{"formula": "NiRh3Ir", "sg": "P-1", "xc": "DFT (r2SCAN)", "states at the Fermi level per eV per atom of its element (Ni 3d)": 1.32, "states at the Fermi level per eV per atom of its element (Rh 4d)": 1.17, "states at the Fermi level per eV per atom of its element (Ir 5d)": 1.05}
{"formula": "Gd2YMg3RhIr2", "sg": "Amm2", "xc": "DFT (r2SCAN)", "states at the Fermi level per eV per atom of its element (Gd 5d)": 0.58, "states at the Fermi level per eV per atom of its element (Gd 4f)": 0.033, "states at the Fermi level per eV per atom of its element (Y 4d)": 0.57, "states at the Fermi level per eV per atom of its element (Rh 4d)": 0.22, "states at the Fermi level per eV per atom of its element (Ir 5d)": 0.29}